r2SCAN on HSE06 geometries run on monoclinic HfO2, La_{Hf}-Zr_{Hf} pair, charge +2, spin 3/2, about C1 symmetry, nucleus: Hf with 7 O at 2.00 to 2.30 Å, 7.45 Å from the atom with the most spin (remark: the isotropic part lacks core polarization) finished: ¹⁷⁷Hf isotropic hyperfine parameter a_iso = -6.62 MHz, axial part (A∥ − A_iso)/2 of the ¹⁷⁷Hf hyperfine tensor = 0.42 MHz